First-principles data

compound & space group & system & theory & result \\
\hline
Ni3O6W & #148 & temperature: 300, grain: 20 & Boltzmann equation in r²SCAN+U & mean phonon Γ/ω at 300 K (r2SCAN+U BTE) 11.43 % \\
O4WZr & #13 & temperature: 300 & Boltzmann equation in r²SCAN+U & mean phonon Γ/ω at 300 K (r2SCAN+U BTE) 1.40 %; wave-like tunneling fraction of the lattice thermal conductivity at 300 K from the Boltzmann transport equation with r2SCAN+U 3.00 % \\
CeK2MnO4 & #13 & temperature: 300 & Boltzmann equation in r²SCAN+U & mean phonon Γ/ω at 300 K (r2SCAN+U BTE) 7.16 % \\
Mg30NbO32V & #123 & - & Boltzmann equation in r²SCAN+U & mean phonon Γ/ω at 300 K (r2SCAN+U BTE) 0.81 % \\